Simulation summary

## hydroxylated hexagonal La2O3(0001), with 10.0 OH per nm², surface O atom (bonded to 3 La, and to Al of the adsorbate; 0.3 Å below the adsorbate-free surface's top heavy atom; one of 2 alike) beside the adsorbed product of the step O-H* + O-AlMe(OiPr)* → (O)2Al(OiPr)* + CH4 (earlier: AlMe2(OiPr) monomer binds at O-H and loses Me as CH4), coverage 0.83 per nm²
r2SCAN+rVV10 results
remark: one of several forms of this termination; the surface is metastable, as it has a lower form; the product may have lower forms
shortest bond length O-La: 2.33 Å
longest bond length O-La: 2.95 Å
bond length O-Al (to the adsorbate): 1.75 Å